Calculated properties

- corundum (alumina), pair made of a C substitutional on O and a Zn substitutional on Al, charge 0, spin 1/2, about C1 symmetry, nucleus: Al with 6 O at 1.83 to 1.98 Å, 2.89 Å from the atom with the most spin: PBEsol on HSE06 geometries (remark: this charge is never the stable one; the isotropic part lacks core polarization) ²⁷Al isotropic hyperfine coupling constant 24.0 MHz, b(²⁷Al) = (A$_∥$ − A$_{iso}$)/2 1.80 MHz
- aluminum nitride (AlN), pair made of a Hf substitutional on Al and a Ti substitutional on Al, charge -1, spin 3/2, about C1 symmetry, nucleus: Al with 4 N at 1.82 to 1.91 Å, 3.12 Å from the atom with the most spin: PBEsol on HSE06 geometries (remark: the ground state is unsure; the isotropic part lacks core polarization) ²⁷Al isotropic hyperfine coupling constant 13.6 MHz, b(²⁷Al) = (A$_∥$ − A$_{iso}$)/2 0.70 MHz